crystal  system  theory  remark  ⁷¹Ga C_Q [MHz]  asymmetry η_Q of the quadrupole coupling tensor
low-density non-crystalline InGaZnO4 (mass density 5.24 g/cm³)  Ga atom (bonded to 4 O; 3.67 Å from the defect) at an O vacancy (charge +2; the missing O was bonded to 2 Ga and 1 Zn; nearest metals Zn at 1.7 Å, Ga at 2.6 Å, Ga at 2.8 Å, Ga at 3.6 Å and Ga at 3.7 Å)  r2SCAN meta-GGA  such values missed their lab check; a learned potential made the glass; includes a lasting rearrangement of the glass  22.7  0.12